r2SCAN+rVV10 gives LaZrF7 (No. 12) a mass per unit volume of 4.79 g/cm3 and an E_coh of 5.94 eV/atom.
DFT (r2SCAN) gives U3N5 (No. 12) (remark: the magnetic order is undecided) a max. atomic moment of 1.00 μB, a saturation magnetization of 0.31 T, an abs((N_↑ − N_↓)/(N_↑ + N_↓)) at EF of 100 % and an energy of the lowest non-ferromagnetic order relative to the ferromagnetic state of 3 meV per magnetic atom.